According to HSE06+D3, MgCdAt4 (I41/a) has a volume of 45 Å³/atom. At the rVV10 level, ordered PtS1.25Se0.75 (Pm, No. 6) shows a volume of 20 Å³/atom. At the r2SCAN+SOC level, HfCuGe (P63/mmc, No. 194) shows a volume of 16 Å³/atom. According to GGA-PBEsol, ordered Mg0.25Cd0.75S0.75Se0.25 (Pm, No. 6) has a volume of 25 Å³/atom. At the PET-MAD-S 1.6 (machine-learned potential) level, TlMgRhI6 (P312, No. 149) shows a volume of 39 Å³/atom. According to PET-MAD-S 1.6 (machine-learned potential), HfTa2Nb3C6 (P4/mmm, No. 123) has a volume of 11 Å³/atom. According to r2SCAN+SOC, IrPt3Rh4 (R-3m) (at 4.5 GPa) has a volume of 14 Å³/atom. At the r2SCAN meta-GGA level, ZrSnO4 (Cmmm, No. 65) (1 + 1 superlattice) shows a volume of 13 Å³/atom.